Simulation summary

With rev-vdW-DF2, we obtain for the band of the O-H stretch of hydrogen-bonded OH bonded to Si (the higher in wavenumber of 2 such; one mode per cell) at the reacting site before the step O-H* + SiMe3(NEt2) → O-SiMe2(NEt2)* + CH4 on amorphous SiO2 with 4.1 OH per nm² (1.5 nm² cell) (remark: not checked against measurements; one small patch, and a learned potential made the glass) an IR intensity per cell with the field normal to the surface of 11 km/mol.